rev-vdW-DF2//r²SCAN+rVV10 run on α-cristobalite SiO2(101) with 4.9 single silanols per nm², reaction Ge-O-H* + SiH3(NiPr2) → Ge-O-SiH3* + HNiPr2 (next cycle's ligand exchange; following O-H* + GeCl4 → O-GeCl3* + HCl and then O-GeCl3* + H2O → O-GeCl2(OH)* + HCl and then O-GeCl2(OH)* + H2O → O-GeCl(OH)2* + HCl and then O-GeCl(OH)2* + H2O → O-Ge(OH)3* + HCl; the grafted Ge is bonded to one O of the surface), 1.63 nm² cell (remark: r2SCAN+rVV10 missed its lab check on barriers; a higher saddle may lie on the way; the saddle covers only a later part of the step) finished: activation barrier (from the start of the path) = 0.26 eV, transition-state energy (relative to the separated reactants) = -0.66 eV, overall barrier (largest rise from any state to a later one, desorption included) = 0.62 eV
r²SCAN+rVV10 run on unpassivated Si(111)-2×2 surface with silicon adatoms, reaction Si4H10(g) → Si2H5* + Si2H5* (dissociative adsorption; Si2H5 goes to the Si rest atom and Si2H5 to the Si adatom) at an adatom and the nearest rest atom (bare Si and bare Si), 1.54 nm² cell (remark: this method missed its lab check on barriers) finished: activation barrier (from the adsorbed state) = 0.33 eV, transition-state energy (relative to the separated reactants) = -0.18 eV, reverse barrier = 2.21 eV, overall barrier (largest rise from any state to a later one) = 0.33 eV